Computed values

r2SCAN+D3(BJ)-ATM gives tetragonal Y₃Ir₂Pd in P4/mmm, tetragonal an average volume per atom of 20 Å³ per atom.
LDA predicts that BaSrGe in F-43m has a polycrystalline longitudinal sound velocity of 3.132 km/s, a polycrystalline transverse sound velocity of 1.671 km/s and a Debye temperature (elastic) of 166.2 K.
r2SCAN gives rhombohedral BeZnS₂ in R3m, rhombohedral (under biaxial strain of +0.8% in the (0001) plane) an average volume per atom of 17 Å³ per atom.
r2SCAN+D4 gives triclinic MgHg₃Zn₂S₂Se₄ in P1, triclinic an electron effective mass m* of 0.08 mₑ.